CsBrF6 (R-3m), (11-20) surface, 5.8 Å film | PBEsol+D3 | electron affinity (EA): 4.03 eV
Al<sub>4</sub>CuNiRuW (#42) | r2SCAN meta-GGA | volume: 13.4 Å3/atom
CaZn2Al2 (I4/mmm), neutral Ca-on-Al antisite, 25-atom cell | r2SCAN meta-GGA | average outward relaxation of the first-neighbor shell around the defect: 0.141 Å | greatest distance moved by any host atom: 0.201 Å
MoRu7Co2 (Cm) | r2SCAN+rVV10 | density of states within about 0.4 eV of the Fermi energy: 1.000 states/eV per atom
(110) CrIr<sub>2</sub>Zn surface (#123), 9.6 Å thin film | HSE06 hybrid DFT | density of states within about 0.2 eV of the Fermi energy: 0.431 states/eV per atom
LaYNi2Ge4 (Amm2) | HSE06 hybrid DFT | calculated band-gap energy: 0.00 eV
(110) Ir<sub>2</sub>VZn surface (#123), 3.9 Å thin film | DFT (PBEsol) | density of states within about 0.2 eV of the Fermi energy: 0.789 states/eV per atom
HfRe3S4Te4 (R3m), neutral Te-on-Re antisite, 24-atom cell | TM | density of states within about 0.4 eV of the Fermi energy: 0.458 states/eV per atom
TaCo7 (Fm-3m), neutral Co vacancy (next to 12 Co), 32-atom cell, Ta-rich | r2SCAN+rVV10 | defect formation energy: 2.02 eV
(110) Al<sub>3</sub>Cu<sub>2</sub>Sr<sub>4</sub> surface (#12), 7.8 Å thin film | HSEsol | work function Φ: 2.48 eV
(001) AuPd<sub>2</sub> surface (#15), 6.9 Å thin film | OFR2 | work function Φ: 5.37 eV
FeCo4Ni4 (I4/mmm) | HISS | calculated band-gap energy: 0.00 eV